With GFN1-xTB (tight binding), we obtain for cubic GeSi7 in No. 215 ([111] axis strained uniaxially by -1%) a strain-induced change in total energy of 0.941 meV/atom and a uniaxial stress (+ tensile, − compressive) of -1.352 GPa.
With PBEsol, we obtain for HfNiGe5 in P4/mmm a theoretical band-gap energy of 0.0 eV.
Calculations on cubic BaSnO3 in No. 221 ((110) plane strained biaxially by +2.4%) with HSE06 yield a theoretical band-gap energy of 1.5 eV. Experimentally, unstrained BaSnO3 (perovskite, Pm-3m) has a band gap of 3.0 eV (approximate).
Calculations on MoTaS2Se2 in P-6m2 with PBE yield a theoretical band-gap energy of 0.0 eV.
With WC, we obtain for rhombohedral In3GaP4 in No. 160 an average volume per atom of 25 A^3/atom.
With PBE, we obtain for trigonal LaAgOS in No. 156 ((0001) plane strained biaxially by +1.6%) a strain-induced change in total energy of 7.295 meV/atom and a mean in-plane stress σ∥ (positive = tensile) of 3.252 GPa.
Calculations on orthorhombic SnPbSi2O8 in No. 47 with PBEsol yield a ΔEf of -1.9 eV/atom.
With r2SCAN, we obtain for ZrS2 in Fm-3m an average volume per atom of 20 A^3/atom.
Calculations on tetragonal GeSi5N8 in No. 82 with HSE06@PBE yield a theoretical band-gap energy of 5.2 eV.
Calculations on hexagonal Zr2Al3C4 in No. 194 with PET-OMAD-S (machine-learned potential) yield a ΔEf of -0.5 eV/atom.
Calculations on orthorhombic NbWCN in No. 25 with PBE yield an average volume per atom of 11 A^3/atom.
With r2SCAN, we obtain for In6As5Sb in Pm (+3% shear strain between [010] and [100]) (remark: doubtful: the k-mesh, or the interpolation on it, may be too coarse) a mean NN distance of 2.655 Å, a shortest In–neighbor distance in the first coordination shell of 2.628 Å and a longest In bond length in the first coordination shell of 2.806 Å.
Calculations on cubic SiMo in No. 221 with r2SCAN (remark: doubtful: it includes the strain energy of another functional's geometry) yield a ΔEf of 0.0 eV/atom.
With PBE, we obtain for orthorhombic Al3TaO7 in No. 65 a theoretical band-gap energy of 1.3 eV.
Calculations on 2H β-GaSe (sheared by +3.38% between the [1-100] and [0001] axes) with PBE+D3(BJ) (remark: doubtful) yield a one-third of the trace of the high-frequency dielectric tensor of 7.920 and a zero-frequency electronic refractive index (directional average) of 2.814. In the lab, unstrained GaSe (hexagonal, P63/mmc) shows an electronic permittivity of 5.76 (along c). In the lab, unstrained GaSe (phase not stated) shows a refractive index of 2.94 (at 589 nm).
With PET-OMAD-S+D3(BJ) (machine-learned potential), we obtain for orthorhombic GaAl2B3N6 in No. 38 (at 4 GPa) an average volume per atom of 10 A^3/atom.
Calculations on rhombohedral CsMnCl3 in No. 166 with r2SCAN (remark: not the ground state) yield a magnetic moment per atom of 1.0 μB/atom.
Calculations on rhombohedral ScGaAlInO6 in No. 146 with PBE yield a ΔEf of -2.4 eV/atom.
With PBEsol, we obtain for rhombohedral SnSi6C7 in No. 160 ([0001] axis strained uniaxially by -1.5%) a hole effective mass (harmonic mean over directions) of 0.628 m0, a strain-induced change in total energy of 3.948 meV/atom and a uniaxial stress (+ tensile, − compressive) of -7.551 GPa.
Calculations on orthorhombic KAlZr2O6 in No. 38 (relaxed from the Cm phase) with MACE-MPA-0 (machine-learned potential) yield an average volume per atom of 19 A^3/atom.
With PBEsol, we obtain for tetragonal Na2TaNbO6 in No. 123 (-4.5% [100] uniaxial strain, lateral dimensions fixed) (remark: doubtful) a hole effective mass (harmonic mean over directions) of 1.587 m0.
Calculations on InAlPAs in R3m (-1% biaxial strain in the (0001) plane) with SevenNet-l3i5 (machine-learned potential) yield an average volume per atom of 24 A^3/atom.
With PBEsol, we obtain for α-W a compression modulus of 324 GPa. As measured, it has a bulk modulus of 310 GPa (soft).
Calculations on trigonal Al3As2Sb in No. 156 with PBEsol yield a ΔEf of -0.3 eV/atom.